{"formula": "Cu2FeO4", "sg": "Pm, monoclinic", "xc": "r²SCAN+U", "average Bader volume per Cu atom [Å³]": 9.1, "average Bader volume per Fe atom [Å³]": 7.3, "average Bader volume per O atom [Å³]": 11.5}
{"formula": "Ir5RhSc6", "sg": "Cmmm, orthorhombic", "xc": "r2SCAN", "average Bader volume per Sc atom [Å³]": 9.5, "average Bader volume per Rh atom [Å³]": 21.4, "average Bader volume per Ir atom [Å³]": 24.0}